Task: estimate the r²SCAN+rVV10 result for a single Al adatom on the Ag(111) surface (unreacted with the surface) (remark: this method missed its lab check).
Answer: −E<sub>ads</sub>, relative to the free atom (positive for stable adsorption) 2.64 eV

Q: What does r²SCAN+rVV10 give for a single Ti adatom on θ-TaN(0001), with a full layer of NH in the places of the next N (including any reaction with the surface) (remark: this method missed its lab check; it reacts with the surface, and a lower structure may well be missing; the program warned about an electronic state; the slab's magnetism may be an artefact; an idealized termination)?
A: The −E<sub>ads</sub>, relative to the free atom (positive for stable adsorption) is 6.57 eV.

Task: estimate the r²SCAN+rVV10 result for a single Fe adatom on unpassivated Ti-terminated TiN(111) (unreacted with the surface) (remark: this method missed its lab check; the slab's magnetism may be an artefact).
Answer: −E<sub>ads</sub>, relative to the free atom (positive for stable adsorption) 3.94 eV

Task: estimate the RPBE result for a Ti adatom on bare ZrN(100) (unreacted with the surface) (remark: the same calculation in r2SCAN+rVV10 missed its lab check).
Answer: −E<sub>ads</sub>, relative to the free atom (positive for stable adsorption) 2.87 eV

Q: What does r²SCAN+rVV10 give for an isolated Ti atom on Ru(0001) precovered with 1 ML of fcc-site H (including any reaction with the surface) (remark: this method missed its lab check; it reacts with the surface, and a lower structure may well be missing)?
A: The −E<sub>ads</sub>, relative to the free atom (positive for stable adsorption) is 4.93 eV.

Task: estimate the rev-vdW-DF2 result for a single Pt adatom on Si(111), with one CH3 on each top Si atom (including any reaction with the surface) (remark: the same calculation in r2SCAN+rVV10 missed its lab check; includes a reaction with the surface; the program warned about an electronic state).
Answer: −E<sub>ads</sub>, relative to the free atom (positive for stable adsorption) 4.03 eV

Q: What does PBEsol give for a single Ir adatom on a free monolayer of MoS2, with one top S in 16 missing (unreacted with the surface) (remark: the same calculation in r2SCAN+rVV10 missed its lab check)?
A: The −E<sub>ads</sub>, relative to the free atom (positive for stable adsorption) is 6.16 eV.

Task: estimate the r²SCAN+rVV10 result for a single Ir adatom on monolayer WS2 (unreacted with the surface) (remark: this method missed its lab check).
Answer: −E<sub>ads</sub>, relative to the free atom (positive for stable adsorption) 2.80 eV

Q: What does rev-vdW-DF2 give for a single Ru adatom on bare rutile TiO2(110) (unreacted with the surface) (remark: the same calculation in r2SCAN+rVV10 missed its lab check; depends on the slab's thickness)?
A: The −E<sub>ads</sub>, relative to the free atom (positive for stable adsorption) is 2.76 eV.

Task: estimate the rev-vdW-DF2 result for a single Cu adatom on α-cristobalite SiO2(101) with 4.9 Si-CH3 per nm² (unreacted with the surface) (remark: the same calculation in r2SCAN+rVV10 missed its lab check).
Answer: −E<sub>ads</sub>, relative to the free atom (positive for stable adsorption) 0.26 eV

Task: estimate the rev-vdW-DF2 result for atomic Cu on a single PtSe<sub>2</sub> sheet (1T polytype, isolated adatom) (unreacted with the surface) (remark: the same calculation in r2SCAN+rVV10 missed its lab check).
Answer: −E<sub>ads</sub>, relative to the free atom (positive for stable adsorption) 1.82 eV

Task: estimate the HSE06+D3(BJ)//r²SCAN+rVV10 result for a Ta adatom on bare GaAs(110) (including any reaction with the surface) (remark: the same calculation in r2SCAN+rVV10 missed its lab check; it reacts with the surface, and a lower structure may well be missing).
Answer: −E<sub>ads</sub>, relative to the free atom (positive for stable adsorption) 5.23 eV

Task: estimate the HSE06+D3(BJ)//r²SCAN+rVV10 result for a single Al adatom on monolayer WSe<sub>2</sub> (unreacted with the surface) (remark: the same calculation in r2SCAN+rVV10 missed its lab check; the program warned about an electronic state).
Answer: −E<sub>ads</sub>, relative to the free atom (positive for stable adsorption) 1.18 eV

Q: What does HSE06+D3(BJ)//r²SCAN+rVV10 give for atomic Ir on a single HfS<sub>2</sub> sheet (1T polytype, isolated adatom) (including any reaction with the surface) (remark: the same calculation in r2SCAN+rVV10 missed its lab check; it reacts with the surface, and a lower structure may well be missing)?
A: The −E<sub>ads</sub>, relative to the free atom (positive for stable adsorption) is 4.74 eV.

Q: What does HSE06+D3(BJ)//r²SCAN+rVV10 give for Al/β-Si<sub>3</sub>N<sub>4</sub>(0001) (single adatom, clean surface) (unreacted with the surface) (remark: the same calculation in r2SCAN+rVV10 missed its lab check; the program warned about an electronic state; the surface is metastable, as it has a lower form)?
A: The −E<sub>ads</sub>, relative to the free atom (positive for stable adsorption) is 5.10 eV.

Q: What does HSE06+D3(BJ)//r²SCAN+rVV10 give for a single Mo adatom on monolayer MoTe<sub>2</sub> (unreacted with the surface) (remark: the same calculation in r2SCAN+rVV10 missed its lab check; an atom lies within the surface)?
A: The −E<sub>ads</sub>, relative to the free atom (positive for stable adsorption) is 3.84 eV.

Q: What does r²SCAN+rVV10 give for a single Au adatom on the Cu(100) surface (unreacted with the surface) (remark: this method missed its lab check)?
A: The −E<sub>ads</sub>, relative to the free atom (positive for stable adsorption) is 3.78 eV.

Q: What does r²SCAN+rVV10 give for a lone Re adatom on otherwise adsorbate-free α-Al<sub>2</sub>O<sub>3</sub>(0001) (unreacted with the surface) (remark: this method missed its lab check)?
A: The −E<sub>ads</sub>, relative to the free atom (positive for stable adsorption) is 1.70 eV.

Task: estimate the PBEsol result for an adsorbed Fe monomer on graphene (unreacted with the surface) (remark: the same calculation in r2SCAN+rVV10 missed its lab check).
Answer: −E<sub>ads</sub>, relative to the free atom (positive for stable adsorption) 1.45 eV

Task: estimate the r²SCAN+rVV10 result for a lone Rh adatom on otherwise adsorbate-free α-MoO<sub>3</sub>(010) (unreacted with the surface) (remark: this method missed its lab check).
Answer: −E<sub>ads</sub>, relative to the free atom (positive for stable adsorption) 3.49 eV

Q: What does PBEsol give for Au/m-HfO<sub>2</sub>(-111) (single adatom, clean surface) (unreacted with the surface) (remark: the same calculation in r2SCAN+rVV10 missed its lab check)?
A: The −E<sub>ads</sub>, relative to the free atom (positive for stable adsorption) is 1.25 eV.

Q: What does PBEsol give for a single Cu adatom on bare RuO2(110) (unreacted with the surface) (remark: the same calculation in r2SCAN+rVV10 missed its lab check; the slab's magnetism may be an artefact)?
A: The −E<sub>ads</sub>, relative to the free atom (positive for stable adsorption) is 2.47 eV.

Q: What does r²SCAN+rVV10 give for a single Sb adatom on the Mo(110) surface (unreacted with the surface) (remark: this method missed its lab check)?
A: The −E<sub>ads</sub>, relative to the free atom (positive for stable adsorption) is 4.86 eV.

Q: What does RPBE give for a single rhodium adatom on the (110) surface of tungsten with half a monolayer of oxygen ordered (2×1) in threefold hollow sites (including any reaction with the surface) (remark: the same calculation in r2SCAN+rVV10 missed its lab check; it reacts with the surface, and a lower structure may well be missing)?
A: The −E<sub>ads</sub>, relative to the free atom (positive for stable adsorption) is 4.48 eV.